Simulation summary

Compound & Symmetry & Functional & Result \\
\hline
La12Ga5Al & Immm & DFT-r2SCAN & Ga–Ga nearest-neighbor distance 2.58 angstrom; nearest-neighbour bond length d(La–Ga) 3.10 angstrom; nearest-neighbour bond length d(La–Al) 3.43 angstrom \\
AcCrAsO6 & C2, #5 & r2SCAN+U & nearest-neighbour bond length d(As–O) 1.82 angstrom; nearest-neighbour bond length d(Cr–O) 1.84 angstrom; nearest-neighbour bond length d(Ac–O) 2.50 angstrom \\
copper(II) fluoride & Pnma, #62 & r2SCAN+U & nearest-neighbour bond length d(Cu–F) 1.87 angstrom \\
Hf4RhPd & Cmmm & DFT-r2SCAN & nearest-neighbour bond length d(Hf–Pd) 2.84 angstrom; nearest-neighbour bond length d(Hf–Rh) 2.84 angstrom \\
Mg3Sb & I4/mmm, #139 & DFT-r2SCAN & Mg–Mg nearest-neighbor distance 3.04 angstrom; nearest-neighbour bond length d(Mg–Sb) 3.05 angstrom \\
K2SeI2Br4 & I4/m & r2SCAN+rVV10 & nearest-neighbour bond length d(Se–Br) 2.59 angstrom; nearest-neighbour bond length d(Se–I) 2.81 angstrom; nearest-neighbour bond length d(K–Br) 3.45 angstrom \\
Ra4La2RuSbO12 & R-3m & DFT-r2SCAN & nearest-neighbour bond length d(Ru–O) 1.97 angstrom; nearest-neighbour bond length d(Sb–O) 2.00 angstrom; nearest-neighbour bond length d(La–O) 2.35 angstrom; nearest-neighbour bond length d(Ra–O) 3.05 angstrom \\
Pd5Sn & C2/m, #12 & DFT-r2SCAN & Pd–Pd nearest-neighbor distance 2.77 angstrom; nearest-neighbour bond length d(Pd–Sn) 2.78 angstrom \\
Nb9O21(PO4) & C2, #5 & DFT-r2SCAN & nearest-neighbour bond length d(P–O) 1.54 angstrom; nearest-neighbour bond length d(Nb–O) 1.78 angstrom \\
TaFeSi2 & Immm, #71 & DFT-r2SCAN & nearest-neighbour bond length d(Fe–Si) 2.29 angstrom; Si–Si nearest-neighbor distance 2.32 angstrom; nearest-neighbour bond length d(Ta–Si) 2.59 angstrom \\
FeRh4Ge2 & R-3m, #166 & DFT-r2SCAN & nearest-neighbour bond length d(Rh–Ge) 2.47 angstrom; nearest-neighbour bond length d(Fe–Rh) 2.53 angstrom \\
Nb3VTe6 & P6322, #182 & r2SCAN+rVV10 & nearest-neighbour bond length d(V–Te) 2.73 angstrom; nearest-neighbour bond length d(Nb–Te) 2.79 angstrom \\
NaTl2SnCl5 & Cmc21, #36 & r2SCAN+rVV10 & nearest-neighbour bond length d(Sn–Cl) 2.65 angstrom; nearest-neighbour bond length d(Na–Cl) 2.67 angstrom; nearest-neighbour bond length d(Tl–Cl) 2.98 angstrom \\
LaYAu & Amm2 & DFT-r2SCAN & nearest-neighbour bond length d(Y–Au) 2.81 angstrom; nearest-neighbour bond length d(La–Au) 3.06 angstrom \\
TiRhPtCu & Pmmm, #47 & DFT-r2SCAN & nearest-neighbour bond length d(Pt–Cu) 2.62 angstrom; nearest-neighbour bond length d(Ti–Rh) 2.62 angstrom \\
SnBiSb & P3m1, #156 & r2SCAN+rVV10 & nearest-neighbour bond length d(Sn–Sb) 3.03 angstrom; nearest-neighbour bond length d(Sn–Bi) 3.14 angstrom \\
Na3CoIn3O8 & R-3m, #166 & r2SCAN+U & nearest-neighbour bond length d(Co–O) 1.93 angstrom; nearest-neighbour bond length d(In–O) 2.16 angstrom; nearest-neighbour bond length d(Na–O) 2.39 angstrom \\
La14CSb8O7 & P4bm & r2SCAN+rVV10 & nearest-neighbour bond length d(La–O) 2.23 angstrom; nearest-neighbour bond length d(La–C) 2.38 angstrom; nearest-neighbour bond length d(La–Sb) 3.30 angstrom \\
Na2CuPdF8 & Cmmm & DFT-r2SCAN & nearest-neighbour bond length d(Cu–F) 1.82 angstrom; nearest-neighbour bond length d(Pd–F) 1.91 angstrom; nearest-neighbour bond length d(Na–F) 2.21 angstrom \\
Ca2NiMnCm2O8 & Cm & r2SCAN+U & nearest-neighbour bond length d(Mn–O) 1.86 angstrom; nearest-neighbour bond length d(Ni–O) 1.98 angstrom; nearest-neighbour bond length d(Ca–O) 2.21 angstrom; Cm–O nearest-neighbor distance 2.23 angstrom \\
Fe5Pd & Cmmm, #65 & DFT-r2SCAN & Fe–Fe nearest-neighbor distance 2.43 angstrom; nearest-neighbour bond length d(Fe–Pd) 2.54 angstrom \\
Li4Fe3Sn2V3O16 & P1, #1 & r2SCAN+U & nearest-neighbour bond length d(Li–O) 1.81 angstrom; nearest-neighbour bond length d(V–O) 1.85 angstrom; nearest-neighbour bond length d(Fe–O) 2.00 angstrom; nearest-neighbour bond length d(Sn–O) 2.03 angstrom \\
Hf2Ti4C3P3 & C2/c, #15 & DFT-r2SCAN & nearest-neighbour bond length d(Ti–C) 2.19 angstrom; nearest-neighbour bond length d(Hf–C) 2.26 angstrom; nearest-neighbour bond length d(Ti–P) 2.52 angstrom \\
Li2CdRuF8 & Cmmm, #65 & DFT-r2SCAN & nearest-neighbour bond length d(Ru–F) 1.87 angstrom; nearest-neighbour bond length d(Li–F) 1.91 angstrom; nearest-neighbour bond length d(Cd–F) 2.11 angstrom \\
ordered Mg2Sn0.5Si0.5 & P4/mmm, #123 & DFT-r2SCAN & nearest-neighbour bond length d(Mg–Si) 2.80 angstrom; nearest-neighbour bond length d(Mg–Sn) 2.88 angstrom \\
BaBi4O6Cl2 & I4/mmm, #139 & r2SCAN+rVV10 & nearest-neighbour bond length d(Bi–O) 2.18 angstrom; nearest-neighbour bond length d(Ba–O) 2.70 angstrom; nearest-neighbour bond length d(Bi–Cl) 3.10 angstrom \\
NaTiSnCl6 & C2/c, #15 & r2SCAN+U+rVV10 & nearest-neighbour bond length d(Ti–Cl) 2.43 angstrom; nearest-neighbour bond length d(Na–Cl) 2.71 angstrom; nearest-neighbour bond length d(Sn–Cl) 2.83 angstrom \\
NaPaS3 & R-3 & r2SCAN+rVV10 & nearest-neighbour bond length d(Pa–S) 2.63 angstrom; nearest-neighbour bond length d(Na–S) 2.83 angstrom \\
Ta3MoZn8 & P3m1, #156 & DFT-r2SCAN & Zn–Zn nearest-neighbor distance 2.40 angstrom; nearest-neighbour bond length d(Ta–Zn) 2.87 angstrom; nearest-neighbour bond length d(Mo–Zn) 2.88 angstrom \\
AgSe6Br2 & P-1, #2 & r2SCAN+rVV10 & Se–Se nearest-neighbor distance 2.36 angstrom; nearest-neighbour bond length d(Ag–Se) 2.61 angstrom; nearest-neighbour bond length d(Ag–Br) 2.65 angstrom \\
C8H9NOS & P-1, #2 & r2SCAN+rVV10 & nearest-neighbour bond length d(H–N) 1.03 angstrom; nearest-neighbour bond length d(C–H) 1.08 angstrom; nearest-neighbour bond length d(C–O) 1.33 angstrom; C–C nearest-neighbor distance 1.39 angstrom; nearest-neighbour bond length d(C–S) 1.68 angstrom \\
Au3InBiSb & P21/m, #11 & DFT-r2SCAN & nearest-neighbour bond length d(Au–Sb) 2.69 angstrom; nearest-neighbour bond length d(Au–In) 2.80 angstrom; nearest-neighbour bond length d(Au–Bi) 2.88 angstrom \\